Computed values

formula, symmetry, case, theory, result
Al1 Mg1 Ni2, Fm3̄m, "(110) slab, thickness t = 8.3 Å", DFT-PBEsol, surface energy per unit area 1.5 J/m^2
Ge1 S3 Sc6 Te2, C2, -, DFT-r2SCAN, B_0 81 GPa